Computed values

| formula | case | functional | remark | barrier to migrate 10 Å from its lowest site [eV] |
|---|---|---|---|---|
| an extra Ru atom in porous organosilicate glass (SiCOH) with two methyl groups to three Si | charge 0, mean over cells | DD-PBE0 on r2SCAN geometries | not checked against measurements; the glass is a bond-switching model; an electronic state is unsure; a saddle is unconfirmed; a lower path may be missing | 2.10 |
| Ir atom dissolved interstitially in amorphous GeO2 | +1 charge state, average over supercells | PBEsol on r2SCAN geometries | not checked against measurements; a learned potential made the glass; a lower path may be missing; a saddle is unconfirmed | 2.32 |
| W atom dissolved interstitially in amorphous HfO2 | +5 charge state, average over supercells | r2SCAN+rVV10 on r2SCAN geometries | not checked against measurements; a learned potential made the glass; a saddle is unconfirmed; a lower path may be missing | 6.81 |
| K atom dissolved interstitially in amorphous TeO2 | +1 charge state, average over supercells | PBEsol on r2SCAN geometries | not checked against measurements; a learned potential made the glass; a lower path may be missing | 1.52 |